Calculated properties

- Fe2FrCl7 in No. 13: r²SCAN+U net spin moment 0.0 μB/atom
- Co3AsP in P21/m: r²SCAN+rVV10 net spin moment 0.0 μB/atom
- InErCs2Br6 in No. 14: HSEsol (remark: 4f moments left out) net spin moment 0.0 μB/atom
- CrMgN2 in No. 33: r2SCAN net spin moment 0.5 μB/atom
- TaAl2CaS6 in No. 193: r2SCAN net spin moment 0.1 μB/atom
- Cu4O in No. 15: r2SCAN net spin moment 0.0 μB/atom
- Ga2FeS5 in No. 62: r²SCAN+rVV10 net spin moment 0.0 μB/atom
- AlGa3O6 in No. 146: r2SCAN net spin moment 0.0 μB/atom
- NbZrBaSe5 in No. 2: r2SCAN (remark: the magnetic order is undecided) net spin moment 0.0 μB/atom
- CoLiBr2F in No. 12: r²SCAN+U (remark: the magnetic order is undecided) net spin moment 0.1 μB/atom
- MoScAgO5 in No. 194: r2SCAN net spin moment 0.0 μB/atom
- TaMgO in No. 166: r2SCAN net spin moment 0.0 μB/atom
- VAg2CaO4 in No. 132: r²SCAN+U net spin moment 0.0 μB/atom
- Sn2BaO5 in No. 65: r2SCAN net spin moment 0.0 μB/atom
- Nb2BaK3As4 in No. 8: r2SCAN (remark: the magnetic order is undecided) net spin moment 0.0 μB/atom
- defect chalcopyrite Ga2ZnTe4 in No. 82: r²SCAN+rVV10 net spin moment 0.0 μB/atom